Q: What does r2SCAN ΔSCF on r2SCAN+rVV10 geometries give for a C atom (bonded to H and 2 C; one of 3 alike) of intact adsorbed pyridine on hydroxylated monoclinic HfO2(-111), with 2.3 terminal OH, 2.3 bridging OH and 2.3 H2O per nm² (coverage 0.76 per nm²) (remark: its lab check passed, but had no case like this)?
A: The C 1s binding energy (referenced to the vacuum level of the adsorbate-free surface, calibrated to one measured line) is 290.65 eV.

Q: What does HSE06 ΔSCF on r2SCAN+rVV10 geometries give for a C atom (in a molecule with no bond to the surface; bonded to 3 H and O) of intact adsorbed Hf(MeCp)2Me(OMe) on (101)-oriented α-cristobalite SiO2 with surface concentrations of 2.4 × 10¹⁴ OSi(CH3)3/cm² and 2.4 × 10¹⁴ OH/cm² (at a coverage of 0.61/nm²) (remark: its lab check passed, but had no case like this; one of several forms of this termination)?
A: The C 1s binding energy (referenced to the vacuum level of the adsorbate-free surface, calibrated to one measured line) is 290.37 eV.